Simulation summary

1. La2Ag3AuSi4 (C222), at 3 GPa: r2SCAN+SOC density of states within about 0.2 eV of the Fermi energy 0.234 states/eV per atom
2. rhombohedral Ge3C (R3m), uniaxial strain ε = -2.25% along [11-20]: rMS-RPBEl density of states within about 0.2 eV of the Fermi energy 0.136 states/eV per atom
3. LaIrSb (P63/mmc): WC density of states within about 0.2 eV of the Fermi energy 1.005 states/eV per atom
4. tetragonal vanadium diantimonide (I4/mcm): r2SCAN meta-GGA density of states within about 0.2 eV of the Fermi energy 0.715 states/eV per atom
5. tetragonal TaPd (P4/nmm), under uniaxial strain of +1.6% in the [100] direction, other dimensions fixed: MS-B86bl density of states within about 0.2 eV of the Fermi energy 0.516 states/eV per atom, mean carrier speed at the Fermi energy 4.672 10⁵ m/s, ΔE vs. the undeformed cell 3.519 meV per atom, longitudinal stress in uniaxial tension (+) or compression (−) 4.343 GPa
6. tetragonal Mn3Pt2 (P4/mmm): DFT (PBEsol) (remark: not the ground state; doubtful) density of states within about 0.2 eV of the Fermi energy 0.808 states/eV per atom, electron spin polarization in an energy window around E_F 15.95 %, G_H 76.97 GPa, VRH Young's modulus 200.9 GPa, elastic stiffness c11 283.5 GPa, elastic stiffness c12 59.12 GPa
7. HfMoGe4 (C2/m): HSE06 hybrid DFT density of states within about 0.2 eV of the Fermi energy 0.250 states/eV per atom
8. trigonal Ti3TaC2As2 (P3m1): DFT (PBEsol) (remark: doubtful: the average over energy may be far from the value at the Fermi level itself, and can even change the other way) density of states within about 0.2 eV of the Fermi energy 0.514 states/eV per atom
9. tetragonal ZrLiAg (P4/nmm): HSE06 hybrid DFT density of states within about 0.2 eV of the Fermi energy 0.227 states/eV per atom
10. Co2CuAl (Fm-3m), on the lattice of Rh2CuAl: r2SCAN+SOC density of states within about 0.2 eV of the Fermi energy 1.064 states/eV per atom, highest spin magnetic moment among all atomic sites 1.418 Bohr magnetons, maximum absolute m_orb over all atomic sites 0.094 Bohr magnetons
11. orthorhombic dicobalt nitride (Pnnm): DFT-LDA density of states within about 0.2 eV of the Fermi energy 0.863 states/eV per atom
12. monoclinic HfSn2Se6 (C2/m): DFT-LDA density of states within about 0.2 eV of the Fermi energy 0.135 states/eV per atom